Calculated properties

* Pb3S2Te (I4/mmm), -1.5% uniaxial strain along [001], other dimensions held: LDA strain energy per atom 3.100 meV per atom, tension-positive uniaxial stress -2.442 GPa
* cubic ZrVCl6 (No. 225): PBE (remark: not the ground state) K_0 45 GPa
* monoclinic Fe5Pt3Ni4 (No. 6), under biaxial strain of -1.2% in the (001) plane: PBEsol net magnetic moment μ 1.40 Bohr magnetons per atom
* monoclinic Sc2InAlN4 (No. 12), uniaxial strain ε = +1.6% along [100]: PBEsol strain energy per atom 3.054 meV per atom, tension-positive uniaxial stress 5.545 GPa